DFT results

Ta$_{2}$WB$_{2}$, (100)-oriented film, about 12 Å thick (on the ordered crystal's own axes), with Nb for the outermost Ta; r2SCAN; WF: 4.0 eV
PdNi3B2 (Fmm2), (110) surface, 5.6 Å film; SCAN+rVV10 (remark: doubtful: it includes the strain energy of another functional's geometry); surface energy σ: 2.4 J m-2
Nb$_{2}$WTiSi$_{4}$ (Pmm2), Mo-for-W substitution (Mo$_{W}$), 1 in 4; r2SCAN; ΔE$_{sub}$: -0.4 eV
Ca$_{2}$Pd$_{4}$Ge$_{3}$Si (C222); r2SCAN; density of electronic states g(E) within roughly 0.4 eV on either side of the Fermi level: 0.429 states/eV per atom
Mg$_{2}$FeGa$_{3}$ (Cmcm), (110) surface, 9.0 Å film; optPBE-vdW; WF: 4.1 eV
La4Se3SO4 (Cm); SevenNet-l3i5 (machine-learned potential); compression modulus: 77 GPa
CaFeO3 (Pnma), (100) surface, 7.9 Å film; HSE06 (remark: doubtful); electron affinity χ: 6.3 eV
SrNi$_{2}$F$_{6}$ (P-31m), (11-20) surface, 7.8 Å film; PBEsol; electron affinity χ: 5.0 eV
Ni3PtTiSi3 (Cmm2); SOGGA; density of electronic states g(E) within roughly 0.4 eV on either side of the Fermi level: 0.525 states/eV per atom
Sc$_{4}$CNO$_{2}$ (I4/mmm), (100) surface, 11.2 Å film; SevenNet-0 (machine-learned potential); surface energy σ: 1.0 J m-2
In$_{7}$As$_{3}$Sb$_{4}$ (C2/m), Sn-for-In substitution (Sn$_{In}$) (next to 1 As and 5 Sb), 1 in 21; PBEsol; ΔE$_{sub}$: 0.0 eV
HfSeHBr (R3m), 2D sheet, 1 layer; HSE06+D3(BJ); calculated band-gap energy: 3.0 eV
Ca2Cu4Si3P (P4mm); r2SCAN; a-axis length: 4.004 Å; unit cell dimension c: 9.876 Å
AuAlClBr3, S substituting for Br (site 2 of 3) in a sheet, 1 in 18; HSE06 (remark: doubtful); VBM depth below vacuum: 7.5 eV
MnFe$_{2}$Ga (Immm), (010) surface, 6.0 Å film; HSE06; calculated band-gap energy: 0.0 eV
Ca2RuH6 (Fm-3m); HSE06; calculated band-gap energy: 3.9 eV